Task: estimate the WC result for a (001) surface slab of molybdenum disilicide (about 8 Å thick).
Answer: DOS within ~0.2 eV of E$_F$ 0.531 states/eV per atom

Q: What does HSE06 give for a (110) film of WCu4Al3 (about 8 Å thick, with Pt for the outermost Al)?
A: The DOS within ~0.2 eV of E$_F$ is 0.355 states/eV per atom.